Computed values

InSc8Se6S6 in No. 164 | r2SCAN meta-GGA | formation energy -1.91 eV/atom
WLuO4Cl in No. 129 | r2SCAN meta-GGA | density 5.54 g/cm³ | energy above competing phases 10 meV/atom | cohesive energy 6.35 eV/atom
Al2RhLi(111) in No. 67 | DFT (PBEsol) | work function 3.13 eV
TiAlKGeO6 in No. 5 | HSE06 hybrid DFT | calculated least direct gap 5.78 eV | calculated band gap with spin-orbit coupling 5.77 eV
GaTc3Tb2(0001) in No. 194 | RPBE (remark: on (0001), nearest to Tc) | barrier to splitting gaseous N2 in RPBE 0.20 eV | barrier to splitting adsorbed N2 in RPBE 0.48 eV | energy of N2's fragments side by side in RPBE -1.07 eV
BiTlNb4Ta19 in No. 99 | r2SCAN meta-GGA | magnetic moment 0.00 μB/atom
Sn12Cu4Ni8Zr7Sc5 in No. 6 | r2SCAN meta-GGA | volume 19.3 Å³/atom
CoLiC4O4 in No. 215 | r²SCAN+rVV10 | formation energy -0.83 eV/atom
Th5Be4Ga2Ge2Si3 in Cmcm, (151) surface | r2SCAN meta-GGA | work function 3.61 eV
Pt5KSi3 in No. 5 | a learned potential, on a structure that the potential relaxed and DFT didn't | volume by a learned potential, on a structure that it relaxed and DFT didn't 18.55 Å³ per atom | formation energy by a learned potential, on a structure that it relaxed and DFT didn't -0.288 eV per atom | energy above rivals by a learned potential, on a structure that it relaxed and DFT didn't 316 meV per atom
AuCu5Ge5BO18 in No. 1 | r²SCAN+U | volume 16.4 Å³/atom
Nb3Y2CeO12 in No. 15 | r²SCANh (remark: the magnetic order is undecided) | largest atomic moment 0.94 μB | magnetisation 0.05 T | lead of parallel spins over the best other order 0.0 meV per magnetic atom